Calculations on AgBGeS4 (I-4, no. 82) with PBEsol yield a calculated direct band gap of 1.976 eV.
With GW (G0W0 from r2SCAN), we obtain for a two-dimensional crystal of Sn4Se3Te (in the Ge4Se3Te lattice) (remark: doubtful: the cells may differ in a second way, such as a distortion that only some of them made, so their differences needn't come from the stated change) a calculated direct band gap of 0.839 eV.
With PBEsol, we obtain for YCuS2 (C2/m, no. 12) (in the YCuSe2 lattice) a calculated direct band gap of 1.475 eV.
With PBE0, we obtain for Sr2RhH5 (I4mm, no. 107) a calculated direct band gap of 1.903 eV.
With HISS+SOC, we obtain for tetrabromomethane (CBr4) (I-42m, no. 121) (under an applied pressure of 3 GPa) a calculated direct band gap of 4.498 eV and a hole effective mass mh* harmonically averaged over directions of 1.059 m_e.
Calculations on Pb3As2O8 (C2/m, no. 12) with r2SCAN+rVV10 yield a calculated direct band gap of 3.720 eV.
With r2SCAN0, we obtain for Ag2ZnSnS4 (I-42m) (at 6 GPa) a calculated direct band gap of 2.449 eV.
Calculations on SiGeO4 (Cmmm, no. 65) with HSE06@PBE yield a calculated direct band gap of 5.184 eV.
Calculations on AuH4WNTe4 (I-4) with r2SCAN+D3(BJ) yield a calculated direct band gap of 0.955 eV.
Calculations on Sc2In3BN6 (P3m1, no. 156) with PBEsol yield a calculated direct band gap of 0.770 eV.
Calculations on scrutinyite (plumbic oxide) (-0.8% uniaxial strain parallel to [100]) with mBJ (remark: doubtful: the gap is so narrow that the bands may be crossed or inverted) yield a calculated direct band gap of 0.054 eV.
With PBE0, we obtain for B5AlN4P2 (R3, no. 146) ((0001) biaxial strain, ε = -1%) a calculated direct band gap of 4.299 eV.
With HSE06, we obtain for K2HgSiTe4 (I-42m, no. 121) a calculated direct band gap of 1.695 eV.
Calculations on elemental chlorine (Cl) (Fmmm, no. 69) with r2SCAN0 yield a calculated direct band gap of 4.420 eV.
With TASK, we obtain for AuNa2AsS4 (Pmn21, no. 31) (in the AgNa2AsS4 lattice) a calculated direct band gap of 1.614 eV.
Calculations on GaVO4 (P1) (on the lattice of GaNbO4) with SOGGA yield a calculated direct band gap of 1.480 eV.
With B3LYP, we obtain for C12H6Se6 (C2/c, no. 15) a calculated direct band gap of 2.094 eV.
With HSE06, we obtain for α-dimagnesium tricarbide a calculated direct band gap of 3.538 eV.
With r2SCAN50, we obtain for Pb2HgSSe2 (Cmc21, no. 36) a calculated direct band gap of 3.660 eV.
Calculations on NS2 (P42nm, no. 102) (under an applied pressure of 8 GPa) with TASK yield a calculated direct band gap of 1.438 eV.
With HSE06, we obtain for Ba4Zn2N2AsP (Pm, no. 6) a calculated direct band gap of 1.512 eV.
In the lab, unstrained RuP4 (r, CdP4 type, P21/c) shows a band gap of 0.38 eV (powder, 300 to 500 K, thermal gap, twice the resistivity activation energy, resistivity vs temperature). Calculations on ruthenium tetraphosphide (RuP4) (C2221, no. 20) (in the FeP4 lattice) with HSE12 yield a calculated direct band gap of 2.196 eV and a hole effective mass mh* harmonically averaged over directions of 0.331 m_e.
Experiment gives PbWO4 (scheelite, I41/a) a band gap of 3.9 eV. With GW (G0W0 from r2SCAN), we obtain for lead tungsten oxide (PbWO4) (I41/amd, no. 141) a calculated direct band gap of 5.764 eV.
Calculations on Be2STe (I-42d, no. 122) with SCAN0 yield a calculated direct band gap of 3.834 eV.